{"compound": "PbH4", "space_group": "C2/c", "method": "HSE06+D3", "calculated Eg^dir [eV]": 5.282}
{"compound": "C2H4N4", "space_group": "P2_1/c, #14", "system": "under 0.5 GPa pressure", "method": "GW (G₀W₀@HSE06)", "calculated Eg^dir [eV]": 7.889}
{"compound": "Cd4KRbCs2P4", "space_group": "C2/m, #12", "system": "biaxially strained by -2% in the (010) plane", "method": "HSE06 hybrid DFT", "calculated Eg^dir [eV]": 1.016}
{"compound": "face-centered cubic argon", "system": "+1.6% biaxial strain in (111), no Poisson relaxation", "method": "DSH", "remark": "doubtful: the differences between the cells may be largely numerical noise or rounding", "calculated Eg^dir [eV]": 14.76, "observed": "unstrained Ar (fcc, Fm-3m): band gap 14.2 eV"}
{"compound": "InCd2AgS4", "space_group": "Cm, #8", "method": "DFT (PBEsol)", "remark": "doubtful: the gap is so narrow that the bands may be crossed or inverted", "calculated Eg^dir [eV]": 0.119}
{"compound": "PbPtF6", "space_group": "R-3m", "method": "DFT-LDA", "calculated Eg^dir [eV]": 1.909}
{"compound": "Cu7TlO4", "space_group": "C2/m, #12", "method": "GW (G₀W₀@PBEsol)", "calculated Eg^dir [eV]": 0.768}
{"compound": "Nb2HfCaO8", "space_group": "I-4m2, #119", "method": "DD-r²SCANH", "calculated Eg^dir [eV]": 5.928, "median energy of optical excitations [eV]": 10.67}
{"compound": "CsLaSi2O6", "space_group": "P4/mmm", "system": "on the lattice of CsLaGe2O6", "method": "DFT (PBEsol)", "calculated Eg^dir [eV]": 0.512}
{"compound": "MnFrSb", "space_group": "P4/nmm, #129", "method": "PBEsol+SOC", "calculated Eg^dir [eV]": 0.506}
{"compound": "AuLaCa2Se4", "space_group": "Cmmm, #65", "method": "HSE12s", "calculated Eg^dir [eV]": 2.323}
{"compound": "Ge3Si", "space_group": "P21/m", "system": "-2% biaxial strain in the (001) plane", "method": "HSE06 hybrid DFT", "calculated Eg^dir [eV]": 0.374}
{"compound": "Sn2CdPb2S5", "space_group": "R-3m, #166", "system": "biaxially strained by +1% in the (0001) plane", "method": "HSE06 hybrid DFT", "calculated Eg^dir [eV]": 0.656, "ΔE vs. the undeformed cell [meV atom⁻¹]": 1.211, "direction-averaged in-plane stress σip (positive for tension) [GPa]": 0.927}
{"compound": "C4H4O2", "space_group": "P21", "system": "+1% biaxial strain in the (001) plane", "method": "evGW@r²SCAN", "calculated Eg^dir [eV]": 8.028}
{"compound": "sanmartinite (zinc tungsten oxide)", "system": "biaxially strained by +1% in the (010) plane", "method": "DFT (PBEsol)", "calculated Eg^dir [eV]": 2.857}
{"compound": "TiPbTeO6", "space_group": "P-6c2, #188", "method": "mBEEF", "calculated Eg^dir [eV]": 2.047}